Within HSE06 on r2SCAN+rVV10 geometries, Tb-doped m-Hf₀.₅Zr₀.₅O₂ (P21/c), 6.25 cat% Tb, with 1.56% compensating O vacancies (stress-free, one quasi-random Hf15Zr15Tb2O63 cell) (remark: not checked against measurements; 4f levels left out) is found to have a shift of the highest occupied level from its position in the polar Pca2_1 phase, using anion alignment of 0.05 eV and a CBO with respect to the polar Pca21 phase, aligned at the anions of 0.46 eV. co-substituted antipolar Pbca-HfO₂ with Al at a cation fraction of 3.12% and H at an anion fraction of 1.56% (stress-free, one quasi-random Hf31AlO63H cell) was studied in HSE06 on r2SCAN+rVV10 geometries (remark: not checked against measurements), where its shift of the highest occupied level from its position in the polar Pca2_1 phase, using anion alignment equals -0.08 eV and its CBO with respect to the polar Pca21 phase, aligned at the anions equals -0.05 eV. Within HSE06 on r2SCAN+rVV10 geometries, tetragonal (P42/nmc) HfO2 with N on 3.12% of the anion sites and F on 3.12% of the anion sites (stress-free, Hf32O60N2F2 cell) (remark: not checked against measurements; the tetragonal cell is distorted, and is tetragonal only on average) is found to have a shift of the highest occupied level from its position in the polar Pca2_1 phase, using anion alignment of 0.08 eV and a CBO with respect to the polar Pca21 phase, aligned at the anions of -0.03 eV. Within HSE06 on r2SCAN+rVV10 geometries, cation–anion co-doped tetragonal HfO₂ (P42/nmc) with La on 3.12% of cation sites and H on 1.56% of anion sites (stress-free, one quasi-random Hf31LaO63H cell) (remark: not checked against measurements) is found to have a shift of the highest occupied level from its position in the polar Pca2_1 phase, using anion alignment of 0.10 eV and a CBO with respect to the polar Pca21 phase, aligned at the anions of 0.26 eV. Within HSE06 on r2SCAN+rVV10 geometries, non-polar orthorhombic (Pbcn) Hf0.5Zr0.5O2 with Sr on 6.25% of the cation sites and Ta on 12.5% of the cation sites (stress-free, one quasi-random Hf13Zr13Ta4Sr2O64 cell) (remark: not checked against measurements) is found to have a shift of the highest occupied level from its position in the polar Pca2_1 phase, using anion alignment of -0.19 eV and a CBO with respect to the polar Pca21 phase, aligned at the anions of -0.01 eV. (Y,Ti):HfO₂, tetragonal P42/nmc, 12.5% Y plus 6.25% Ti cation-site substitution with compensating vacancies on 3.12% of O sites (stress-free, one quasi-random Hf26Y4Ti2O62 cell) was studied in HSE06 on r2SCAN+rVV10 geometries (remark: not checked against measurements; the polar phase is strongly distorted; the tetragonal cell is distorted, and is tetragonal only on average), where its shift of the highest occupied level from its position in the polar Pca2_1 phase, using anion alignment equals -0.10 eV and its CBO with respect to the polar Pca21 phase, aligned at the anions equals 0.25 eV. non-polar orthorhombic (Pbcn) HfO2 with La on 3.12% of the cation sites, Y on 3.12% of the cation sites and compensating vacancies on 1.56% of the O sites (stress-free, one quasi-random Hf30LaYO63 cell) was studied in HSE06 on r2SCAN+rVV10 geometries (remark: not checked against measurements), where its shift of the highest occupied level from its position in the polar Pca2_1 phase, using anion alignment equals -0.28 eV and its CBO with respect to the polar Pca21 phase, aligned at the anions equals -0.26 eV. Si,Sn co-doped antipolar orthorhombic Pbca ZrO₂ with 3.12% Si and 3.12% Sn on the cation sites (stress-free, one quasi-random Zr30SiSnO64 cell) was studied in HSE06 on r2SCAN+rVV10 geometries (remark: not checked against measurements), where its shift of the highest occupied level from its position in the polar Pca2_1 phase, using anion alignment equals 0.09 eV and its CBO with respect to the polar Pca21 phase, aligned at the anions equals -0.19 eV. Si,Ce co-doped antipolar orthorhombic Pbca ZrO₂ with 3.12% Si and 3.12% Ce on the cation sites (stress-free, one quasi-random Zr30SiCeO64 cell) was studied in HSE06 on r2SCAN+rVV10 geometries (remark: not checked against measurements), where its shift of the highest occupied level from its position in the polar Pca2_1 phase, using anion alignment equals 0.06 eV and its CBO with respect to the polar Pca21 phase, aligned at the anions equals 0.08 eV. monoclinic (P21/c) ZrO₂ with V on 12.5% of cation sites and N on 6.25% of anion sites (stress-free, one quasi-random Zr28V4O60N4 cell) was studied in HSE06 on r2SCAN+rVV10 geometries (remark: not checked against measurements; the polar phase is strongly distorted; a more distorted form of the stress-free polar phase is lower), where its shift of the highest occupied level from its position in the polar Pca2_1 phase, using anion alignment equals -0.02 eV and its CBO with respect to the polar Pca21 phase, aligned at the anions equals -0.05 eV. Within HSE06 on r2SCAN+rVV10 geometries, non-polar orthorhombic (Pbcn) HfO2 with Sr on 3.12% of the cation sites and Nb on 6.25% of the cation sites (stress-free, one quasi-random Hf29Nb2SrO64 cell) (remark: not checked against measurements) is found to have a shift of the highest occupied level from its position in the polar Pca2_1 phase, using anion alignment of -0.28 eV and a CBO with respect to the polar Pca21 phase, aligned at the anions of 0.24 eV. Within HSE06 on r2SCAN+rVV10 geometries, non-polar orthorhombic (Pbcn) HfO2 with La on 12.5% of the cation sites and compensating vacancies on 3.12% of the O sites, with the dopants clustered on neighbouring sites (stress-free, Hf28La4O62 cell) (remark: not checked against measurements; the polar phase is strongly distorted) is found to have a shift of the highest occupied level from its position in the polar Pca2_1 phase, using anion alignment of -0.16 eV and a CBO with respect to the polar Pca21 phase, aligned at the anions of -0.92 eV.